Simulation summary

TlSrSCl (R3m, no. 160) | r²SCAN+rVV10 | n-type DOS effective mass: 3.3 m₀ | conduction band effective density of states N$_{c}$ at 300 K: 1.5e+20 cm^-3 | energy difference between the first and second conduction bands: 0.88 eV | hole eff. mass: 1.0 m₀ | m$_{h}$* (DOS): 1.1 m₀ | effective density of states for holes at T = 300 K: 3e+19 cm^-3